Calculated properties

Within revPBE+D3, an atomically thin sheet of BiSbSTe$_2$ (R3m, #160) (layer count 3) (remark: doubtful) is found to have a vacuum work function of 6.12 eV.
Within r2SCAN+D3(BJ), an atomically thin sheet of Sn$_4$S$_4$Te$_3$Se (P3m1, #156) (layer count 2) (remark: doubtful) is found to have a vacuum work function of 4.94 eV.
A (110)-oriented film of PbSnTe$_2$ (slab thickness ca. 10 Å, Miller indices {100} in the underlying cubic lattice, Zn substitution at the outermost Sn positions) was studied in DFT (PBEsol), where its vacuum work function equals 4.84 eV.
Within DFT (PBE), a Nb$_2$AsP(010) slab (Imm2, #44) (5.2 Å thick) is found to have a vacuum work function of 4.40 eV.
Within DFT (PBEsol), a (100)-oriented film of TiNbO$_4$ (thickness ≈ 10 Å, indexed as {110} in the underlying tetragonal cell, Se substituted for the outermost O) is found to have a vacuum work function of 5.09 eV.
Within DFT (PBE), a WC-type ZrS(11$\bar{2}$0) slab (8.6 Å thick) is found to have a vacuum work function of 3.50 eV.
Within DFT (PBEsol), a SrCdSi$_3$(100) slab (I4mm, #107) (9.3 Å thick) is found to have a vacuum work function of 3.41 eV.
a Th$_2$Al(101) slab (I4/mcm, #140) (6.7 Å thick) was studied in r2SCAN+SOC, where its vacuum work function equals 3.18 eV.
Within DFT (PBEsol), a Cd$_3$SSe$_2$(10$\bar{1}$0) slab (P$\bar{3}$m1, #164) (10.2 Å thick) is found to have a vacuum work function of 4.49 eV.
Within r2SCAN meta-GGA, the (100) surface of Ba2TiMnSb4 (I-4m2) (11.1 Å film) (remark: doubtful) is found to have a vacuum work function of 3.70 eV.
a MnP-type NiGe(010) slab (3.5 Å thick) was studied in DFT-LDA, where its vacuum work function equals 4.78 eV.
Within DFT (PBE), the (0001) surface of HfSn2 (P6222) (5.1 Å film) is found to have a vacuum work function of 3.86 eV.
a WMo(010) slab (Cmmm, #65) (4.5 Å thick) was studied in DFT (PBE), where its vacuum work function equals 4.52 eV.
a GdTl$_3$(111) slab (Pm$\bar{3}$m, #221) (5.5 Å thick) was studied in DFT (PBEsol), where its vacuum work function equals 3.62 eV.
Within DFT (PBEsol), a rutile RuO$_2$(001) slab (7.7 Å thick) is found to have a vacuum work function of 4.37 eV. As measured, RuO2 (P42/mnm) has a work function of 4.9 eV.
An atomically thin sheet of TiMoTe$_4$ was studied in DFT-LDA (remark: doubtful), where its vacuum work function equals 5.24 eV.